Task: estimate the DFT (PBEsol) result for the (100) surface plane of Ti3Zn2Ga [Cmmm, No. 65] (5.9 Å film).
Answer: surface energy 1.9 J/m2

Task: estimate the DFT (PBEsol) result for a neutral Au-on-In antisite defect (Au_In) (next to 3 Ag, 5 Au and 2 In) in Au3Ag2In3 [C2/m, No. 12] (24-atom cell).
Answer: density of states within about 0.4 eV of the Fermi level 0.306 states/eV per atom

Task: estimate the rVV10 result for a substitutional Ag impurity at the Sn site (Ag_Sn) in CaSn2Br6 [C2/m, No. 12] (1 in 6).
Answer: lattice constant a 14.43 Å, lattice constant b 4.253 Å, lattice constant c 9.675 Å, mean distance from the doped site to its 6 nearest neighbours 2.942 Å and change in volume per atom -3.511 %

Q: What does DFT (r2SCAN) give for a substitutional Zn impurity at the Al site (Zn_Al) (site 7 of 8) in ordered AlP0.125As0.375Sb0.5 [Pm, No. 6] (1 in 16)?
A: The computed widest gap near the Fermi level is 0.772 eV and the computed gap between filled and empty levels is 0.000 eV.